First-principles data

Crystal, Case, Theory, Remark, "O 1s binding energy shift in the initial-state approximation, relative to the O mean in the pristine film [eV]", "O 1s BE shift (initial state only, same atom, defective minus pristine) [eV]"
a-In–Ga–Zn–O with cation ratio In:Ga:Zn = 2:1:1, "O atom (of a hydroxyl; neighbours Ga at 1.89 Å (which has 4 O), Zn at 2.17 Å (5 O), In at 2.19 Å (5 O); H at 1.012 Å; 1.01 Å from the defect) at interstitial H (charge +1; as a hydroxyl; nearest metals Ga at 2.5 Å, In at 2.6 Å, In at 2.6 Å, Zn at 2.8 Å and In at 2.9 Å)", r²SCAN, "not checked against measurements; a learned potential made the glass; without the cell's charged background, about 0.2 eV higher per unit of positive charge; with the core hole its sign may differ", 0.95, 1.12
amorphous In-Ga-O with In:Ga = 1:5, "O atom (bonded to 1 In and 2 Ga; 2.35 Å from the defect) at an O vacancy (charge +2; the missing O was bonded to 3 Ga; nearest metals Ga at 1.7 Å, Ga at 2.1 Å, Ga at 2.2 Å, Ga at 2.4 Å and Ga at 3.2 Å)", r²SCAN, "not checked against measurements; a learned potential made the glass; without the cell's charged background, about 0.2 eV higher per unit of positive charge; with the core hole its sign may differ", -0.07, 0.04
amorphous In-Ga-Zn oxide (In:Ga:Zn = 3:1:1), "O atom (bonded to 1 In, 1 Ga and 1 Zn; 3.44 Å from the defect) at interstitial H (charge +1; as a hydroxyl; nearest metals In at 2.6 Å, In at 2.6 Å, In at 3.0 Å, Ga at 3.2 Å and In at 3.8 Å)", r²SCAN, "not checked against measurements; a learned potential made the glass; without the cell's charged background, about 0.2 eV higher per unit of positive charge; with the core hole its sign may differ", 0.38, 0.00
a-In–Ga–Zn–O with cation ratio In:Ga:Zn = 5:1:6, "O atom (bonded to 2 In and 1 Zn; 2.52 Å from the defect) at an O vacancy (charge 0; the missing O was bonded to 3 In; nearest metals In at 1.3 Å, In at 2.2 Å, In at 3.0 Å, Zn at 3.3 Å and In at 3.3 Å)", r²SCAN, not checked against measurements; a learned potential made the glass; includes a lasting rearrangement of the glass; with the core hole its sign may differ, -0.23, 0.24
a-In–Ga–Zn–O with cation ratio In:Ga:Zn = 10:1:1, "O atom (bonded to 3 In; 2.85 Å from the defect) at an O vacancy holding one H (charge -1; as H on metal; the missing O was bonded to 3 In; nearest metals In at 2.1 Å, In at 2.1 Å, In at 3.1 Å, In at 3.6 Å and Ga at 3.7 Å)", r²SCAN, "not checked against measurements; a learned potential made the glass; it may ionize in a larger cell; metals trap two of the electrons, and in HSE06 such forms are almost never as stable as charge +1; includes a lasting rearrangement of the glass; without the cell's charged background, about 0.2 eV higher per unit of positive charge; with the core hole its sign may differ", 0.22, 0.22
low-density amorphous InGaZnO4 (5.24 g/cm³), "O atom (bonded to 1 In, 1 Ga and 1 Zn; 3.24 Å from the defect) at interstitial H (charge -1; as a hydroxyl; nearest metals Ga at 2.5 Å, In at 2.8 Å, Zn at 3.1 Å, Ga at 3.2 Å and Zn at 5.4 Å)", r²SCAN, "not checked against measurements; a learned potential made the glass; it may ionize in a larger cell; metals trap two of the electrons, and in HSE06 such forms are almost never as stable as charge +1; includes a lasting rearrangement of the glass; without the cell's charged background, about 0.2 eV higher per unit of positive charge; with the core hole its sign may differ", 0.09, -0.57
amorphous In-Ga-O with In:Ga = 1:2, "O atom (bonded to 1 In and 2 Ga; 3.78 Å from the defect) at an O vacancy (charge +2; the missing O was bonded to 1 In and 2 Ga; nearest metals Ga at 1.8 Å, Ga at 2.2 Å, In at 2.7 Å, Ga at 3.5 Å and Ga at 3.5 Å)", r²SCAN, "not checked against measurements; a learned potential made the glass; includes a lasting rearrangement of the glass; without the cell's charged background, about 0.2 eV higher per unit of positive charge; with the core hole its sign may differ", -0.73, 0.16
a-In–Ga–Zn–O with cation ratio In:Ga:Zn = 2:2:1, "O atom (bonded to 2 Ga and 1 Zn; 1.70 Å from the defect) at interstitial H (charge +1; as a hydroxyl; nearest metals Zn at 2.3 Å, Zn at 2.5 Å, In at 2.7 Å, Ga at 2.9 Å and Ga at 3.0 Å)", r²SCAN, "not checked against measurements; a learned potential made the glass; includes a lasting rearrangement of the glass; without the cell's charged background, about 0.2 eV higher per unit of positive charge; with the core hole its sign may differ", 0.17, 0.56
a-In–Ga–Zn–O with cation ratio In:Ga:Zn = 3:2:1, "O atom (bonded to 2 In and 1 Ga; 3.26 Å from the defect) at an O vacancy holding one H (charge +1; as H on metal; the missing O was bonded to 3 In and 1 Ga; nearest metals In at 1.9 Å, In at 2.2 Å, In at 2.6 Å, Ga at 2.7 Å and In at 3.8 Å)", r²SCAN, "not checked against measurements; a learned potential made the glass; without the cell's charged background, about 0.2 eV higher per unit of positive charge; with the core hole its sign may differ", 0.45, 0.00
a-In–Ga–Zn–O with cation ratio In:Ga:Zn = 4:1:1, "O atom (bonded to 2 In and 1 Ga; 2.48 Å from the defect) at an O vacancy holding one H (charge +1; as H on metal; the missing O was bonded to 2 In, 1 Ga and 1 Zn; nearest metals Ga at 2.0 Å, Zn at 2.2 Å, In at 2.4 Å, In at 2.6 Å and In at 2.8 Å)", r²SCAN, "not checked against measurements; a learned potential made the glass; without the cell's charged background, about 0.2 eV higher per unit of positive charge; with the core hole its sign may differ", 0.34, 0.28
amorphous Ga-Zn oxide (Ga:Zn = 1:5), "O atom (bonded to 1 Ga and 2 Zn; 3.09 Å from the defect) at an O vacancy (charge +2; the missing O was bonded to 1 Ga and 2 Zn; nearest metals Zn at 2.3 Å, Zn at 2.6 Å, Zn at 2.7 Å, Zn at 2.7 Å and Ga at 3.1 Å)", r²SCAN, "not checked against measurements; a learned potential made the glass; includes a lasting rearrangement of the glass; without the cell's charged background, about 0.2 eV higher per unit of positive charge; with the core hole its sign may differ", -0.35, 0.17
amorphous In-Zn oxide (In:Zn = 1:3), "O atom (bonded to 1 In and 3 Zn; 3.05 Å from the defect) at an O vacancy (charge +2; the missing O was bonded to 1 In and 3 Zn; nearest metals Zn at 1.9 Å, In at 2.6 Å, Zn at 2.7 Å, Zn at 2.7 Å and Zn at 3.1 Å)", r²SCAN, "not checked against measurements; a learned potential made the glass; without the cell's charged background, about 0.2 eV higher per unit of positive charge; with the core hole its sign may differ", 0.70, 0.26
amorphous In-Zn-O with In:Zn = 1:2, "O atom (bonded to 1 In and 3 Zn; 3.37 Å from the defect) at an O vacancy (charge 0; the missing O was bonded to 2 In and 2 Zn; nearest metals In at 2.0 Å, Zn at 2.0 Å, Zn at 2.1 Å, In at 2.4 Å and Zn at 3.4 Å)", r²SCAN, not checked against measurements; a learned potential made the glass; it may ionize in a larger cell; with the core hole its sign may differ, -0.34, -0.05
amorphous In-Zn-O with In:Zn = 1:5, "O atom (bonded to 4 Zn; 3.19 Å from the defect) at an O vacancy (charge +2; the missing O was bonded to 4 Zn; nearest metals Zn at 1.9 Å, Zn at 2.0 Å, Zn at 2.1 Å, Zn at 2.5 Å and Zn at 2.9 Å)", r²SCAN, "not checked against measurements; a learned potential made the glass; without the cell's charged background, about 0.2 eV higher per unit of positive charge; with the core hole its sign may differ", -0.02, -0.03
a-In–Ga–Zn–O with cation ratio In:Ga:Zn = 1:1:4, "O atom (bonded to 1 In, 1 Ga and 1 Zn; 3.27 Å from the defect) at interstitial H (charge +1; as a hydroxyl; nearest metals Zn at 2.3 Å, Zn at 2.4 Å, Zn at 2.4 Å, In at 2.5 Å and Zn at 2.6 Å)", r²SCAN, "not checked against measurements; a learned potential made the glass; includes a lasting rearrangement of the glass; without the cell's charged background, about 0.2 eV higher per unit of positive charge; with the core hole its sign may differ", 0.40, 0.15
a-In–Ga–Zn–O with cation ratio In:Ga:Zn = 3:1:2, "O atom (bonded to 1 In, 1 Ga and 1 Zn; 2.75 Å from the defect) at an O vacancy holding one H (charge +1; as H on metal; the missing O was bonded to 2 In and 1 Ga; nearest metals Ga at 1.8 Å, In at 2.2 Å, In at 2.4 Å, Ga at 3.4 Å and Zn at 3.5 Å)", r²SCAN, "not checked against measurements; a learned potential made the glass; without the cell's charged background, about 0.2 eV higher per unit of positive charge; with the core hole its sign may differ", 0.33, 0.10